Computed values

Compound; Symmetry; Case; Method; Remark; Theoretical band gap [eV]; observed
(110) cubic Cs2KCrBr6 surface; Fm-3m; 11.8 Å film; hybrid DFT (HSE06); -; 2.66; -
MgY2Sc; P4/mmm; -; HSE12; -; 0.00; -
Tl2CO3; C2/m; (001) surface, 6.4 Å film; DFT (r2SCAN); -; 3.43; -
(010) monoclinic Ga2AlAsTe3 surface; Cm; 6.1 Å film; HSE03; -; 0.47; -
(100) tetragonal Ti4Co surface; I4/m; 7.0 Å film; HISS; -; 0.00; -
tetragonal ordered Cs0.5Rb0.5BaAs0.5Sb0.5; P4mm; -; hybrid DFT (HSE06); -; 1.22; -
Ba2ZnCdO2S2; Cm; -; GW (G₀W₀@PBEsol); -; 3.17; -
monoclinic CoGe2; C2/m; -; hybrid DFT (HSE06); -; 0.00; CoGe2 (phase not stated): band gap 0 eV (metallic, no gap)
tetragonal Hf2ZrPd4As4; I-42m; -; B1WC; -; 1.02; -
monoclinic LiYBr4; P2/m; -; DD-PBE0; -; 5.37; -
orthorhombic ordered SnS0.5Se0.5; Pmc21; two-dimensional structure, 1 layer; HSE06@PBE; -; 1.78; -
(001) orthorhombic Ni4ZnO5 surface; Immm; 21.9 Å film; HSEsol; not the ground state; 1.87; -